At the HSE06 level, β1-Ni3Si (shear strain of +2.25% between the [110] and [001] directions) shows a density of states within about 0.2 eV of the Fermi level of 0.341 states/eV per atom, a mean Fermi velocity of 1.922 10⁵ m/s, an energy relative to the unstrained cell of 2.199 meV/atom and a shear stress of 3.099 GPa. According to LDA (VWN), MoNi2Zn (P4/mmm) has a density of states within about 0.2 eV of the Fermi level of 0.718 states/eV per atom and a mean Fermi velocity of 3.548 10⁵ m/s. At the LDA (VWN) level, hexagonal In2As (#194) (remark: doubtful) shows a density of states within about 0.2 eV of the Fermi level of 0.362 states/eV per atom. According to r²SCAN, rhombohedral ordered In0.75Al0.25Sb0.5As0.5 (#160) (+1.2% equibiaxial strain in (0001)) has a density of states within about 0.2 eV of the Fermi level of 0.028 states/eV per atom, an energy relative to the unstrained cell of 2.844 meV/atom and a mean in-plane stress, positive in tension of 1.231 GPa.